Q: What does r2SCAN give for the Ba-Mg-In compound Ba<sub>2</sub>MgIn<sub>6</sub> (P-3m1, no. 164)?
A: The shortest In–In bond length is 3.02 Å, the minimum Mg–In interatomic distance is 3.07 Å and the minimum Ba–In interatomic distance is 3.63 Å.

Q: What does r2SCAN give for the calcium yttrium nickel silicide CaYNi<sub>4</sub>Si<sub>4</sub> (P4/mmm, no. 123)?
A: The atomic volume is 14.9 A^3/atom.

Q: What does r2SCAN+rVV10 shifted to the HSE06 gap give for C<sub>12</sub>H<sub>7</sub>F<sub>4</sub>I<sub>2</sub>NO (P-1, no. 2)?
A: The direct-transition absorption onset at α = 1 × 10⁴ cm⁻¹ is 4.07 eV, the calculated energy difference ΔE (absorption onset minus band gap) is 0.03 eV, the direct-transition absorption onset at α = 10 × 10⁴ cm⁻¹ is 4.12 eV, the optical absorption coefficient for vertical transitions at a wavelength of 589 nm is 0.00 per μm and the ideal solar cell efficiency for a 0.5 μm thick absorber with direct absorption only is 0.0 %.

Task: estimate the r2SCAN+rVV10 result for the gold indium selenide AuIn<sub>5</sub>Se<sub>8</sub> (C2, no. 5).
Answer: hull distance 25 meV/atom, atomisation energy per atom 3.34 eV atom⁻¹, crystal density 5.92 g/cm^3 and SOC-corrected formation energy -0.581 eV atom⁻¹

Q: What does r2SCAN give for the hafnium zirconium zinc nitride Hf<sub>2</sub>ZrZnN (Cmcm, no. 63)?
A: The avg. Bader vol. (Hf) is 16.2 Å³, the avg. Bader vol. (Zr) is 16.0 Å³, the avg. Bader vol. (Zn) is 22.2 Å³ and the avg. Bader vol. (N) is 12.1 Å³.

Q: What does r2SCAN give for MoCo5 (P-62m)?
A: The d(log moment)/d(log volume) is 1.53 and the bulk modulus is 219 GPa.

Q: What does r2SCAN give for SrMgPH (R-3m, no. 166)?
A: The m* of holes parallel to the (001) plane is 0.97 mₑ and the m<sub>h</sub>* along c is 0.83 mₑ.

Q: What does r2SCAN give for the Ba-Ir-Sn compound BaIrSn<sub>3</sub> (I4mm, no. 107)?
A: The density of states at the Fermi level with spin-orbit coupling is 0.38 per eV per atom.

Q: What does r2SCAN give for Ba4Mg (Cmme)?
A: The avg. Bader vol. (Ba) is 55.9 Å³ and the avg. Bader vol. (Mg) is 60.4 Å³.

Task: estimate the r2SCAN result for the hafnium nickel boride HfNiB<sub>4</sub> (Pbam, no. 55).
Answer: reflection dip wavelength λ<sub>dip</sub> 440 nm and reflectance at the local minimum of the reflection spectrum 37 %

Task: estimate the r2SCAN result for RbYbF3 (Pm-3m).
Answer: total spin moment M<sub>spin</sub> with spin–orbit coupling (SOC) 0.05 μB per formula unit

Q: What does r2SCAN give for the La-Y-Pt-Zn compound LaYPtZn (Amm2, no. 38)?
A: The density of states at the Fermi level with spin-orbit coupling is 0.88 per eV per atom and the cohesive energy with SOC is 4.42 eV atom⁻¹.

Task: estimate the r2SCAN+rVV10 result for the cobalt ruthenium selenide CoRuSe<sub>2</sub> (P-4m2, no. 115).
Answer: ε″ (interband, 3 eV) 9.8 and ε″ (interband, 5 eV) 4.1

Q: What does r2SCAN give for the Y-Ni-Cu compound YNiCu (P-6m2, no. 187)?
A: The DOS at the Fermi level is 0.71 per eV per atom.

Task: estimate the r2SCAN+rVV10 result for the yttrium indium selenide YInSe<sub>3</sub> (P3m1, no. 156).
Answer: hull distance 29 meV/atom, atomisation energy per atom 4.42 eV atom⁻¹ and crystal density 5.09 g/cm^3

Task: estimate the r2SCAN result for Pt2Ga2Bi (I4/mmm).
Answer: magnitude of C<sub>Q</sub>(Bi) 51.9 MHz and highest nuclear quadrupole resonance frequency of bismuth 8.65 MHz